Calculated properties

r2SCAN+U gives LiAsO3 [R3c] a ΔEf of -1.7 eV per atom.
HSE06 gives Mn5P2Te2 [P-3m1] a ΔEf of -0.6 eV per atom.
r²SCAN predicts that Y3V2N6 [I4/mmm] has a ΔEf of -1.6 eV per atom.
r²SCAN gives CrO(AsO4) [Cc] a ΔEf of -1.5 eV per atom.